crystal  symmetry  case  theory  result  measured
FeCrTeO6  P42nm  -  r²SCAN+U  heat of formation -1.71 eV atom⁻¹  -
A-site-ordered perovskite CaCu₃Mn₄O₁₂  -  -  DFT-r2SCAN  shear elastic modulus 136 GPa; elastic modulus 341 GPa  -
AlS  #160  -  DD-RSH-CAM  calculated DD-RSH-CAM minimum direct gap minus fundamental gap 1.10 eV  -
LiPdBe₄  #216  -  the RPA on formation and cohesion (on r²SCAN's orbitals)  cohesive energy E_coh from ACFDT-RPA 3.25 eV atom⁻¹; E_f (RPA) -0.291 eV atom⁻¹  -
Ba3Mn2RuO9  C2/m  -  r²SCAN+U  cell volume per atom 13.6 Å³/atom  -
B-site ordered inverse spinel NiFe₂O₄  #91  -  r²SCAN+U  cell volume per atom 10.4 Å³/atom  -
CsLi₂Sb  #59  -  r²SCAN+rVV10  heat of formation -0.70 eV atom⁻¹  -
tetragonal KN3  I4/mcm  -  AFQMC on cohesion (against r²SCAN)  ΔE_coh (AFQMC − DFT) -0.05 eV atom⁻¹  -
Ag₂BeSiTe₄  #82  -  HSE06, with r²SCAN's spin-orbit correction  calculated energy gap of the cell's light-absorbing material 1.54 eV  -
La2PbH2  I4/mmm  -  DFT-r2SCAN  crystal density 7.73 g/cm^3; signed distance to the hull of all other phases (positive above) -37 meV/atom; cohesive energy (E_coh) 3.88 eV atom⁻¹; DOS(E_F) 0.13 per eV per atom  -
CuB4O7  Cmcm  -  DFT-HSE06  heat of formation -2.20 eV atom⁻¹  -
ZnAlON  Pca21  -  DFT-r2SCAN  shear elastic modulus 82 GPa; elastic modulus 213 GPa  -
Mg₂TeO₅  #15  -  diffusion Monte Carlo on cohesion (with LDA's fixed nodes)  diffusion Monte Carlo cohesive energy 4.39 eV atom⁻¹  -
CdGeO₃ ilmenite  #148  -  DFT-r2SCAN  bulk modulus B_0 176 GPa  -
RbLiHgS₂  #119  -  DD-RSH-CAM with spin-orbit coupling  calculated DD-RSH-CAM minimum direct gap minus fundamental gap 0.00 eV  -
Pr2PbH2  I4/mmm  no spin  DFT-r2SCAN  crystal density 8.09 g/cm^3; DOS(E_F) 0.107 per eV per atom  -
PN5S3F2  R3m  -  diffusion Monte Carlo on cohesion (with LDA's fixed nodes)  diffusion Monte Carlo cohesive energy 3.53 eV atom⁻¹  -
Al5Sb3Te3  Pmm2  -  r²SCAN+rVV10  net magnetization 0.00 μ_B/atom  -
NiAs-type NiTe  -  NSP calculation  DFT-r2SCAN  heat of formation -0.15 eV atom⁻¹  NiTe (NiAs type, P63/mmc): formation enthalpy = -8.52 kcal/mol, or -0.185 eV/atom (298 K)
Hf₂AlSi₂  #127  -  DFT-r2SCAN  net magnetization 0.00 μ_B/atom  -
Y3Ge7  Cmmm  -  DFT-r2SCAN  net magnetization 0.00 μ_B/atom  -
zinc-blende InAs  F-43m  -  HSE06 with spin-orbit coupling  difference between the direct and fundamental band gaps (HSE06+SOC) 0.00 eV; spin–orbit lowering of the HSE06 gap E_g 0.13 eV  -
Mg₂Rh₃Si(21-31)  #166  -  DFT-r2SCAN  surface energy σ 1.63 J m⁻²  -
Mn₃Al₂Ge  #65  -  r²SCAN+DMFT at 600 K with a fixed double counting, paramagnetic  paramagnetic DMFT band gap 0.0 eV; largest unscreened (instantaneous) local moment along one axis within DMFT 2.85 Bohr magnetons; largest long-time local moment (z component, paramagnetic DMFT) 2.38 Bohr magnetons  -